DFT results

ThPb2F8 in C2/m was studied in r2SCAN+rVV10, where its average Bader charge of Pb equals 1.64 e, its average Bader charge of Th equals 3.04 e and its average Bader charge of F equals -0.79 e. U2CrS6 in P21/c was studied in r2SCAN meta-GGA, where its chromium 3d occupation number per atom equals 4.8, its band center ε_3d − E_F of occupied Cr states equals -2.50 eV, its uranium 6d occupation number per atom equals 2.5, its uranium 5f occupation number per atom equals 2.8, its band center ε_5f − E_F of occupied U states equals -1.01 eV and its sulfur 3p occupation number per atom equals 4.4. Within r2SCAN meta-GGA, Ir2Ga4In12O15 in Pnn2 is found to have a b-axis electron effective mass of 0.20 mₑ, an electron mass parallel to the c-axis of 0.24 mₑ and an electron effective mass m_e* along the a direction of 0.25 mₑ. Within r2SCAN meta-GGA, Mn3Co in Cmcm is found to have a density of states at the Fermi energy of 0.46 per eV per atom. Within r2SCAN meta-GGA, RhCo2Sc5 in I4/mcm is found to have a maximum spin moment within an atomic sphere of 0.79 μB. InCa2 in Pnma was studied in r2SCAN meta-GGA, where its real part of the dielectric function at 633 nm equals -5.3 and its ε_2 at 633 nm equals 15. Within r2SCAN meta-GGA, PdIr3La2Sb4 in P-4m2 is found to have a palladium 4d occupation number per atom of 9.3, a band center ε_4d − E_F of occupied Pd states of -3.39 eV, an antimony 5s occupation number per atom of 1.5, a band center ε_5s − E_F of occupied Sb states of -10.37 eV, an antimony 5p occupation number per atom of 3.3 and a band center ε_5p − E_F of occupied Sb states of -4.11 eV. Y6Te2S in C2/m was studied in r2SCAN+rVV10, where its average QTAIM atomic volume of Y equals 23.4 Å3, its average QTAIM atomic volume of Te equals 38.7 Å3 and its average QTAIM atomic volume of S equals 26.6 Å3. Within r2SCAN meta-GGA, Al11PtY in C2/m is found to have an imaginary part of the interband dielectric function at 3 eV of 15 and an imaginary part of the interband dielectric function at 5 eV of 4.6. Within r2SCAN meta-GGA, Sc5YP6 in C2/m is found to have a shear modulus G of 67.7 GPa, a tensile modulus of 166 GPa, a Poisson's ratio of 0.22, a ρ of 3.55 g/cm3, a bulk modulus of elasticity of 99.6 GPa and an A^U of 0.31. CaAl12O19 in P63/mmc was studied in r2SCAN meta-GGA, where its hydrostatic pressure coefficient of the energy gap equals 27.6 meV/GPa, its calculated volumetric deformation potential of the energy gap equals -5.96 eV, its calculated dE_g^dir/d ln V equals -5.96 eV and its bulk modulus of elasticity equals 216 GPa. V3KO8 in P21/m was studied in r2SCAN shifted to the HSE06 gap, where its n(0) equals 2.14, its ion-clamped dielectric constant equals 4.58, its RI at 589 nm equals 2.24, its optical birefringence (λ → ∞) equals 0.170, its Δn at 589 nm equals 0.222 and its Abbe no. equals 15. Within r2SCAN+U, NiRb6Si2O8 in P-1 is found to have an oxygen 2p occupation number per atom of 5.2 and an occupied O 2p band centre relative to the VBM of -2.47 eV. Sr3ScNb2O9 in P-3m1 was studied in r2SCAN meta-GGA, where its scandium 3d occupation number per atom equals 1.3, its band center ε_3d − E_F of occupied Sc states equals -5.93 eV, its niobium 4d occupation number per atom equals 2.7, its band center ε_4d − E_F of occupied Nb states equals -6.60 eV, its oxygen 2p occupation number per atom equals 5.0 and its band center ε_2p − E_F of occupied O states equals -5.59 eV. Ta6PbCs2Cl18 in R-3 was studied in r2SCAN shifted to the HSE06 gap, where its calculated optical absorption onset relative to E_g equals 0.05 eV, its threshold energy for direct absorption of 10 per micrometer equals 2.04 eV, its absorption coefficient at 589 nm from direct transitions equals 37 per μm and its ideal solar cell efficiency for a 0.5 μm thick absorber with direct absorption only equals 10.9 %. Within r2SCAN shifted to the HSE06 gap, BaTe3O8 in C2/c is found to have a refractive index n at 28° from [100] (λ = 589 nm) of 1.98, an index of refraction along b at a wavelength of 589 nm of 2.00 and a n(589 nm) at 53° from c of 2.12. Within r2SCAN meta-GGA, ZnBaO2 in P3121 is found to have a bulk modulus B of 93 GPa. Within r2SCAN+U, Fe5Li7O12 in C2 is found to have a mean atomic volume of 8.7 Å³/atom. CaPt4Zn8 in I4/mmm was studied in r2SCAN meta-GGA, where its calculated E_gap equals 0.00 eV. Within r2SCAN meta-GGA, RuTeSe in Fdd2 is found to have a splitting of the top two valence bands of 0.28 eV. FeBa2TlO5 in Cmc21 was studied in r2SCAN+U, where its calculated minimum direct band gap equals 1.79 eV and its calculated band gap with SOC equals 1.78 eV. Within r2SCAN meta-GGA, Ga3CuNb2 in P63/mmc is found to have an imaginary part of the interband dielectric function at 0.5 eV of 51, an imaginary part of the interband dielectric function at 0.75 eV of 43, an imaginary part of the interband dielectric function at 1 eV of 34, an imaginary part of the interband dielectric function at 1.25 eV of 30, an imaginary part of the interband dielectric function at 1.5 eV of 25 and an imaginary part of the interband dielectric function at 2 eV of 24. In2Mg4Ac in R-3m was studied in r2SCAN meta-GGA, where its unscreened Drude plasma frequency ħω_p equals 4.10 eV, its smallest eigenvalue of the unscreened plasma frequency tensor equals 3.77 eV, its position of the lowest plasmon resonance equals 11.27 eV, its plasmonic figure of merit −ε′/ε″ at 633 nm equals 0.06, its solar energy absorption of an opaque layer equals 38 % and its visible light transmittance of a 10 nm film equals 14 %. In2Au8Sb in C2/m was studied in r2SCAN meta-GGA, where its average Bader charge of Au equals -0.29 e, its average Bader charge of In equals 0.89 e and its average Bader charge of Sb equals 0.57 e. Zn9Mg4Ba in I4/mcm was studied in r2SCAN meta-GGA, where its reflectance (λ = 450 nm) equals 72 %, its reflectance (λ = 550 nm) equals 68 %, its reflectance (λ = 633 nm) equals 68 % and its reflectance (λ = 650 nm) equals 68 %. Within HSE06 hybrid DFT, RuMnCsCl6 in P312 is found to have a calculated E_gap of 2.00 eV. TiCoSi in P21/m was studied in r2SCAN meta-GGA, where its mean atomic volume equals 12.9 Å³/atom. Within r2SCAN meta-GGA, Al3Ag4Y2 in Fmmm is found to have an imaginary part of the interband dielectric function at 3 eV of 12 and an imaginary part of the interband dielectric function at 5 eV of 7.1. Within r2SCAN meta-GGA, Au2Pd2Fe in I4/mmm is found to have a reflectance (λ = 450 nm) of 57 %, a reflectance (λ = 550 nm) of 60 %, a reflectance (λ = 633 nm) of 67 % and a reflectance (λ = 650 nm) of 68 %. GaAg3Ba3 in C2/m was studied in r2SCAN meta-GGA, where its gallium 4p occupation number per atom equals 2.9 and its band center ε_4p − E_F of occupied Ga states equals -1.79 eV. Within r2SCAN meta-GGA, ScAgO2 in P63/mmc is found to have a conduction-band effective mass parallel to the ab plane of 1.3 mₑ and an electron mass parallel to the c-axis of 0.31 mₑ. PaKRb2F8 in I-4m2 was studied in r2SCAN meta-GGA, where its average QTAIM atomic volume of Rb equals 24.9 Å3, its average QTAIM atomic volume of K equals 19.8 Å3, its average QTAIM atomic volume of Pa equals 14.9 Å3 and its average QTAIM atomic volume of F equals 15.9 Å3.